formula	system	method	remark	result
zinc blende silicon carbide	Ni on the Si site, [defect] = 1×10²⁰ cm⁻³, q = +2, ignoring scattering from mobile carriers	r2SCAN + T-matrix and Boltzmann transport	this method missed its lab check on dopants that give free carriers; the defect's scattering is probably a little low; may not be converged in the phonon mesh	lattice thermal conductivity at 300 K (free paths limited by boundaries to 20 nm) 29.0 W/(m K); lattice thermal conductivity at 300 K (free paths limited by boundaries to 100 nm) 62.6 W/(m K); lattice thermal conductivity at 300 K (free paths limited by boundaries to 1000 nm) 113 W/(m K)
O-deficient orthorhombic Pca2_1 HfO$_{2}$ with uncompensated vacancies on 3.12% of the O sites	(111)-oriented film, +2% biaxial strain, Hf$_{32}$O$_{62}$ supercell	DFT (LDA)	not checked against measurements	lattice constant a 5.226 Å; lattice constant b 5.018 Å; lattice constant c 5.010 Å
O vacancy holding one H in amorphous In-Ga oxide (In:Ga = 3:1)	Fermi level at the conduction band minimum (CBM), statistics over 16 possible electron trap sites	DFT-r2SCAN	a learned potential made the glass; not checked against measurements	share of sites whose stable charge is +1 100 %
wurtzite aluminum nitride	interstitial C atom, charge +3, spin 1/2, about C3v symmetry, nucleus: Al with 4 N at 1.87 to 1.92 Å, 3.94 Å from the atom with the most spin, mean of 3 alike	DD-PBE0 on HSE06 geometries	this charge is never the stable one; a lower, rearranged state exists	quadrupole coupling eQVzz/h of ²⁷Al 4.01 MHz; net spin on the atom (in its Voronoi cell) 0.002 electrons